Computed values

According to HSE, substitutional Sb on the Mo site in freestanding 2H-MoS2 monolayer (remark: such sites, shapes and spins missed their lab check) has a nearest-neighbour Sb–S distance in charge state -1 of 2.50 Å and a QB(Sb) at q = -1 of 1.68 e.